the reaction CH2C(O)CHC(CH2)O* + O* → CH2C(O)CHC(CH)O* + OH* on Ru(10-11) / r2SCAN+rVV10//rev-vdW-DF2 (remark: not checked against measurements) / reaction energy (each species adsorbed separately): 0.68 eV
the reaction Co(Cp)* → Co(cyclo[CCHCHCHCH])* + H* on Co(0001) / r2SCAN+rVV10//rev-vdW-DF2 (remark: this method puts whole depositions too far uphill) / reaction energy (each species adsorbed separately): 0.15 eV
Mo–ring bond cleavage in Mo(cyclo[CCHCHCHCHCH])(C6H6)* on Mo(321) to give adsorbed Mo(C6H6) and adsorbed cyclo[CCHCHCHCHCH] / r2SCAN+rVV10//rev-vdW-DF2 (remark: this method puts whole depositions too far uphill) / reaction energy (each species adsorbed separately): -0.20 eV
hydrogen transfer from adsorbed CH3CH2CH2C to the Si-terminated (10-11) surface of hexagonal MoSi2 to form adsorbed CH3CH2CHC / RPBE//rev-vdW-DF2 (remark: not checked against measurements) / reaction energy (each species adsorbed separately): -0.03 eV